Q: What does r²SCAN give for the Au-Cu-Al compound AuCu2Al (F-43m, no. 216)?
A: The theoretical density is 10.63 g/cc, the average nearest-neighbour interatomic distance is 2.611 Å, the unit-cell edge length a is 6.031 Å and the d_min(Au–any atom) is 2.611 Å.